DFT (r2SCAN) predicts that PtNb4 (R-3m) has a softest optical mode frequency at q = 0 (negative if unstable) of 103.7 1/cm.

PBEsol+D3(BJ) predicts that KSbTe2 (R3m) (remark: doubtful: it includes the strain energy of another functional's geometry) has a formation energy per atom of -0.46 eV/atom.

r2SCAN+D3(BJ) gives La2AsS (P4/mmm) a formation energy per atom of -2.22 eV/atom.

r2SCAN0 gives AlNaPH (P63mc) (at 2.5 GPa) a calculated min. direct gap of 4.774 eV.

DFT (PBEsol) predicts that Ga3AlAs2Bi2 (Pmm2) has a calculated energy gap of 0.00 eV.

DFT (PBEsol) gives HgNa2SiS4 (I-42m) (on the lattice of Na2HgSiSe4) a softest optical mode frequency at q = 0 (negative if unstable) of 48.60 1/cm.

B3PW91 gives Rb2TeS2 (Cmc21) (+2% biaxial strain in the (001) plane) a calculated min. direct gap of 2.360 eV.

DFT (PBEsol) predicts that TcBaN3 (Cmcm) has a cell volume per atom of 15.8 Å3/atom.